DFT results

Li2RbCsGeO4 (P-1) by MACE-MPA-0+D3(BJ) (machine-learned potential) → cell volume per atom 15.8 Å³/atom
barium titanium arsenide BaTiAs2 (P6_3/mmc) by DFT-PBEsol → cell volume per atom 23.8 Å³/atom